Cu$_{4}$Al$_{3}$GaSe$_{2}$Te$_{6}$ [No. 1] | r2SCAN meta-GGA | mean Al–neighbor distance (4 nearest neighbors) 2.589 Å
InAl$_{3}$As$_{2}$Sb$_{2}$ [No. 8] | r2SCAN meta-GGA | mean Al–neighbor distance (4 nearest neighbors) 2.585 Å
In$_{3}$Al$_{2}$SbAs$_{4}$ [No. 8] | r2SCAN meta-GGA | mean Al–neighbor distance (4 nearest neighbors) 2.512 Å
Al3InO4 [Amm2] | r2SCAN meta-GGA | mean Al–neighbor distance (4 nearest neighbors) 1.908 Å
Al$_{2}$Ga$_{4}$Te$_{3}$S$_{3}$ [No. 8] | HSE06+D3 | mean Al–neighbor distance (4 nearest neighbors) 2.469 Å
Al$_{2}$In$_{4}$PAs$_{5}$ [No. 1] | HSE06 hybrid DFT | mean Al–neighbor distance (4 nearest neighbors) 2.460 Å
InAl$_{5}$Se$_{5}$S [No. 8] | r²SCAN+D3(BJ) | mean Al–neighbor distance (4 nearest neighbors) 2.472 Å
Cd3Al2GaBi3Te3 [Cm] | r2SCAN meta-GGA | mean Al–neighbor distance (4 nearest neighbors) 2.742 Å | mean Ga–neighbor distance (4 nearest neighbors) 2.741 Å
ScIn$_{2}$Al$_{2}$N$_{5}$ (scandium indium aluminum nitride) [No. 8] | HSE06 hybrid DFT | mean Al–neighbor distance (4 nearest neighbors) 1.923 Å